DFT results

the reaction cyclo[CCCH2CH2CCHCH2CH]* → cyclo[CCCH2CHCCHCH2CH]* + H* on Ir(111)
functional: rev-vdW-DF2
remark: this method missed its lab check
transition-state energy relative to the adsorbed reactant: 0.71 eV